gaseous CH2BrI, name: bromoiodomethane / r²SCAN-D4//ωB97X-D3(BJ) (remark: not checked against measurements) / ionization energy (adiabatic, cation rearranged) 9.32 eV / AEA (anion consists of loosely bound fragments) 1.33 eV / vertical detachment energy of the anion (weakly bound fragments) 3.12 eV
amorphous In-Ga-O with In:Ga = 1:1, H atom (of a hydroxyl; nearest O at 0.985 and 1.85 Å; its O has In at 2.13 Å (which has 6 O), In at 2.16 Å (5 O), Ga at 2.28 Å (6 O)) at interstitial H (charge +1; as a hydroxyl; nearest metals In at 2.6 Å, Ga at 2.8 Å, In at 2.8 Å, Ga at 3.0 Å and Ga at 3.0 Å) / DFT-r2SCAN (remark: such values missed their lab check, which had only other elements; a learned potential made the glass) / ²H quadrupole coupling constant C_Q 0.231 MHz / quadrupole asymmetry parameter η 0.03